Computed values

Calculations on alpha-PbO₂ (space group Pbcn) (+1% uniaxial strain along [100]) with HSE06 yield a calculated smallest direct gap of 0.349 eV, an energy relative to the unstrained cell of 0.451 meV/atom and a uniaxial stress, positive in tension of 1.042 GPa.
With WC, we obtain for TiSi3C4 (space group Amm2) (+1% biaxial strain in the (001) plane) a calculated smallest direct gap of 1.656 eV.